With HSE03, we obtain for 4Hb-tantalum disulfide (under biaxial strain of -2.25% in the (11-20) plane) a calculated band-gap energy of 0.0 eV.
Calculations on In3Au3AlAs7 (space group R3m, No. 160) with MACE-MPA-0 (machine-learned potential) yield a K_0 of 58 GPa.
With PBEsol+DMFT, we obtain for Y4RuAg3 (space group P4/mmm) a calculated band-gap energy of 0.0 eV.
With r²SCAN, we obtain for LiNbO3-type zinc metatitanate (+1.6% uniaxial deformation along [1-100]) a V/N of 10 Å^3/atom.
With r²SCAN, we obtain for MgYAu2Ga2 (space group P-3m1, No. 164) a density of states N(E) averaged over approximately E_F ± 0.2 eV of 0.430 states/eV per atom, a ħω_p (directional average) of 5.746 eV, a free-carrier plasma energy in the ab plane of 6.139 eV, a bare c-axis plasma frequency ω_p,c of 4.867 eV, a directionally averaged resistivity–mean free path product of 11.83 10⁻¹⁶ Ω m² and a basal-plane resistivity scaling figure of merit (ρ_0λ) of 10.68 10⁻¹⁶ Ω m².
Calculations on NaH2N (space group Cm, No. 8) with TASK yield a calculated band-gap energy of 4.5 eV.
With GGA-PBEsol, we obtain for Sr2MgAlIn2 (space group Cm, No. 8) (+2.25% strain along the [010] axis, no transverse cell relaxation) a min. optical phonon freq. at Γ (imag. as negative) of 64.49 cm⁻¹.
Calculations on MgY2N (space group P63/mmc, No. 194) with GGA-PBEsol yield an elastic stiffness coefficient c33 of 115.0 GPa, an elastic stiffness coefficient c44 of 1.52 GPa and a Voigt-Reuss-Hill Poisson ratio ν_VRH of 0.397.
Calculations on B2 ScRu (space group Pm-3m, No. 221) with GGA-PBEsol yield a highest Gamma-point phonon wavenumber of the calculated cell of 248.7 cm⁻¹, a Voigt-Reuss-Hill Poisson ratio ν_VRH of 0.334, an aggregate compressional wave velocity V_P of 5.562 km/s, a transverse sound velocity v_t of the polycrystalline aggregate of 2.778 km/s and a Debye temperature (elastic) of 368.9 K.
Calculations on K3TeO4Cl (space group P-43m) with GGA-PBEsol yield a static relative permittivity of 7.
Calculations on Sr3Ca5As4 (space group C2) with SOGGA yield a V/N of 28 Å^3/atom.
Calculations on Mg2La (space group Fd-3m, No. 227) with GGA-PBEsol yield a crystallographic density D_x of 3.811 g/cm³, a mean distance to the closest neighbouring atom of 3.245 angstrom, an a-axis length of 8.679 angstrom and an average distance from the La site to its 16 nearest neighbors of 3.638 angstrom. Experiment gives it a density of 3.677 g/cm³ and a = 8.73 Å (C15).
Calculations on Ga2NAs (space group P-4m2, No. 115) (sheared by +1.5% between the [110] and [001] axes) with PET-OMat-S (machine-learned potential) yield a min. optical phonon freq. at Γ (imag. as negative) of 62.38 cm⁻¹.
With r²SCAN+D3(BJ), we obtain for D022 niobium trialuminide a V/N of 16 Å^3/atom.
With optB86b-vdW, we obtain for WSSe (space group P3m1) (remark: doubtful: it includes the strain energy of another functional's geometry) a ΔH_f of -0.8 eV per atom.
Calculations on Si4GeSn3 (space group P-43m) with SCAN yield a calculated minimum vertical band gap of 0.649 eV.